Formula; Symmetry; Case; Theory; Remark; Result
SrLuSb; No. 139; -; revTPSS; -; density of states within about 0.2 eV of the Fermi energy 1.075 states/eV per atom
Ta3Mo3Sb2; No. 155; -; GGA-PBEsol; -; "density of states within about 0.2 eV of the Fermi energy 0.523 states/eV per atom; G_Hill 108.7 GPa; Hill-averaged Young's modulus 280.6 GPa; elastic stiffness coefficient c11 365.9 GPa; elastic stiffness coefficient c12 147.5 GPa; elastic stiffness coefficient c13 158.1 GPa"
Al4RhNi; No. 97; -; HSE; -; density of states within about 0.2 eV of the Fermi energy 0.345 states/eV per atom
Y2FeZnO6; No. 148; at the lattice parameters of La2FeZnO6; mBEEF; -; "density of states within about 0.2 eV of the Fermi energy 0.770 states/eV per atom; spin polarization ratio near the Fermi energy -48.79 %; highest spin magnetic moment among all atomic sites 2.711 μ_B"
BaMg2Zn2; No. 65; -; GGA-PBEsol; doubtful; density of states within about 0.2 eV of the Fermi energy 0.589 states/eV per atom
nickel diselenide; No. 164; -; HSE12s; -; "density of states within about 0.2 eV of the Fermi energy 0.357 states/eV per atom; Fermi velocity averaged over the Fermi surface 4.864 10⁵ m/s"
HfPdAuGa; F-43m; -; vdW-DF2; -; "density of states within about 0.2 eV of the Fermi energy 0.472 states/eV per atom; Fermi velocity averaged over the Fermi surface 6.319 10⁵ m/s; elastic stiffness coefficient c11 99.58 GPa; elastic stiffness coefficient c12 108.4 GPa; elastic stiffness coefficient c44 18.37 GPa"
Y2AlSi2; No. 71; under biaxial strain of +1% in the (001) plane; GGA-PBEsol; -; "density of states within about 0.2 eV of the Fermi energy 0.497 states/eV per atom; elastic strain energy 2.210 meV per atom; average in-plane stress (tensile positive) 1.774 GPa"
omega-Nb; P6/mmm; +1.5% uniaxial strain along [1-100]; HSEsol; -; "density of states within about 0.2 eV of the Fermi energy 0.816 states/eV per atom; Fermi velocity averaged over the Fermi surface 5.479 10⁵ m/s; elastic strain energy 2.177 meV per atom; stress along the uniaxial loading direction (positive for tension) 2.975 GPa"
Ir2Ga3; P-3m1; -; GGA-PBEsol; -; "density of states within about 0.2 eV of the Fermi energy 0.526 states/eV per atom; G_Hill 57.36 GPa; Hill-averaged Young's modulus 156.0 GPa; elastic stiffness coefficient c11 266.0 GPa; elastic stiffness coefficient c12 134.6 GPa; elastic stiffness coefficient c13 137.4 GPa"
WRu2; No. 2; -; GGA-PBEsol; -; "density of states within about 0.2 eV of the Fermi energy 0.753 states/eV per atom; G_Hill 118.0 GPa; Hill-averaged Young's modulus 315.0 GPa; νH 0.335; longitudinal sound speed in the polycrystalline material 5.644 km s⁻¹; aggregate shear-wave velocity VS 2.813 km s⁻¹"
Al2BiAsTe4; No. 10; -; AM05; -; density of states within about 0.2 eV of the Fermi energy 0.478 states/eV per atom
BaRh2Sb2; No. 139; -; PBEsol+SOC; -; density of states within about 0.2 eV of the Fermi energy 0.718 states/eV per atom
TiZrGe; No. 46; -; r2SCAN+D3(BJ); -; density of states within about 0.2 eV of the Fermi energy 0.463 states/eV per atom
orthorhombic osmium diboride; -; under biaxial strain of -1% in the (001) plane; TPSS; -; "density of states within about 0.2 eV of the Fermi energy 0.197 states/eV per atom; elastic strain energy 4.209 meV per atom; average in-plane stress (tensile positive) -7.349 GPa"
Cr2InGaO6; No. 6; at the lattice parameters of Mo2InGaO6; PBEsol+SOC; -; "density of states within about 0.2 eV of the Fermi energy 0.328 states/eV per atom; highest spin magnetic moment among all atomic sites 2.915 μ_B; maximum absolute local orbital moment 0.042 μ_B"